Calculated properties

Task: estimate the DFT (r2SCAN) result for N on Si's site with added H near the interface of nitrided SiO2 on 4H-SiC(11-20) (2.3 Å into the 4H-SiC from interface 1) (remark: one site in one model; includes a wider rearrangement of the stack; the passivant doesn't stay bonded at the defect; not checked against measurements).
Answer: binding energy (positive if bound) relative to interstitial H 6.8 Å into the 4H-SiC (Fermi level at mid-gap of 4H-SiC) 3.14 eV and binding energy (positive if bound) relative to interstitial H 6.8 Å into the 4H-SiC (Fermi level at the CBM of 4H-SiC) 2.07 eV